## lone tungsten adatom on a pseudomorphic Rh monolayer film on Ru(0001)
r2SCAN+rVV10 results
remark: the added element's arrangement is assumed
shortest adatom–Rh bond length at the saddle point of the hop with the lowest activation energy: 2.23 Å
height h at the TS of the most favorable hop, above the top atom of the clean surface: 1.65 Å
Bader charge at the transition state of the lowest-barrier hop: 0.72 e
adatom local spin magnetic moment, magnitude, by Hirshfeld analysis at the saddle of the minimum-barrier hop: 0.00 Bohr magnetons

## pair of neutral Sr and Ir atoms in vacuum, lowest electronic state found, positive when Ir carries the partial positive charge
scalar-relativistic r2SCAN results
dipole moment at R = 0.8 Å: -3.18 D
dipole moment at R = 0.9 Å: -2.59 D
dipole moment at R = 1 Å: -2.84 D
dipole moment at R = 1.1 Å: -3.23 D
dipole moment at R = 1.2 Å: -3.65 D
dipole moment at R = 1.3 Å: -4.10 D

## CuAu-ordered AlGaAs2, iridium-for-aluminum substitution, chemically ordered alloy
DD-RSH-CAM results
remark: a charge may not be stable
lower end of the stable charge-state range: -2 e

## amorphous HfO2 with 6.7 OH per nm², tetrakis(tert-butoxo)hafnium adsorbed on a full inhibitor layer of (dimethylamino)trimethylsilane (bound by SiMe3(NMe2) + H* → SiC3H9* + C2H7N; 2.5 per nm²), less one molecule per cell,, 1.19 nm² cell
optB88-vdW//r2SCAN+rVV10 results
remark: not checked against measurements; crowded by its periodic images; one patch of a glass that a learned potential made
molecular E_ads, negative for exothermic adsorption: -1.69 eV

## α-quartz SiO2 (P3221), C on Si's site next to interstitial Li, charge 0, C1 symmetry, local vibrational mode: the 3rd highest of 3, in a phonon gap
DFT (r2SCAN) results
remark: its lab check passed, but had no case like this; may lie within the host's longitudinal optical band
¹²C→¹³C isotope shift of the harmonic frequency for the defect's C atom: -4.7 1/cm

## acetic acid adsorbed on amorphous Al2O3 with 7.2 F per nm², molecular adsorption, coverage 0.90 nm⁻²
HSE06-D3//r2SCAN+rVV10 results
remark: not checked against measurements; one small patch, and a learned potential made the glass; the surface is metastable, as it has a lower form
electronic adsorption energy ΔE_ads, exothermic negative: -1.76 eV

## gas-phase dissociation BF3(OMe2) → BF3 + Me2O
PBE0-D3(BJ)//ωB97X-D3(BJ) results
remark: not checked against measurements
bond dissociation energy at 0 K: 0.54 eV

## In-Ga-Zn oxide (amorphous, 2:1:2 metal atomic ratio), O atom (bonded to 3 In; 3.11 Å from the defect) at interstitial H (charge -1; as H on metal; nearest metals In at 1.8 Å, Zn at 1.8 Å, In at 3.0 Å, Zn at 3.1 Å and Zn at 3.2 Å)
HSE06 on r2SCAN geometries results
remark: such values missed their lab check; a learned potential made the glass; usually not the lowest form at this charge
¹⁷O quadrupolar coupling constant C_Q: 4.05 MHz

## zinc-blende GaAs (F-43m, cubic), silicon-for-gallium substitution, 1×10²⁰ cm⁻³ of defects in the +1 charge state, neglecting phonon-carrier scattering
PBEsol (partly with r2SCAN force constants) + T-matrix and Boltzmann transport results
remark: the same calculation in r2SCAN missed its lab check on dopants that give free carriers
average mass-only phonon-defect scattering rate at 0.5 THz: 0.0048 ns⁻¹
average mass-only phonon-defect scattering rate at 1 THz: 0.090 ns⁻¹
average mass-only phonon-defect scattering rate at 1.5 THz: 0.69 ns⁻¹
average mass-only phonon-defect scattering rate at 2 THz: 4.3 ns⁻¹
average mass-only phonon-defect scattering rate at 3 THz: 24 ns⁻¹
average mass-only phonon-defect scattering rate at 4 THz: 3.8 ns⁻¹

## Co substitutionals on Si sites at the (011) TB in C54 TiSi2, 0.88 solute atoms per square nanometre, a-axis shortest, c-axis longest
r2SCAN + Landauer transport results
remark: this method missed its lab check on pure metals' clean boundaries; what a magnetic solute adds depends strongly on the functional; the functionals differ on the solute's moment; may not be converged
spin-up RA product: 2.21 fΩ m²
AR_↓: 2.09 fΩ m²

## bare Cu(111), reaction [C4H9S]* + Hf(OtBu)4 → OtBu* + [C4H9S]Hf(OtBu)3* (Hf(OtBu)4 = tetrakis(tert-butoxo)hafnium) at a full inhibitor layer of butanethiol (bound by BuSH → C4H9S* + ½ H2; 6.1 per nm²), less one molecule per cell,, 1.48 nm² cell
r2SCAN+rVV10 results
remark: a surface atom is drawn up, over an unknown barrier; an inhibitor lifts off the surface, over an unknown barrier; an unconfirmed saddle
d(Hf–S) of the reacting pair at the TS: 2.68 Å
d(Hf–O) of the reacting pair at the TS: 3.04 Å
d(O–Cu) of the reacting pair at the TS: 1.80 Å
d(S–Cu) of the reacting pair at the TS: 2.11 Å

## single Co atom on freestanding 1H-phase NbS2 monolayer with two S vacancies on opposite faces at nearest sites, adsorption site, 46-atom periodic sheet
rev-vdW-DF2 results
work function on the adatom side of the sheet: 5.99 eV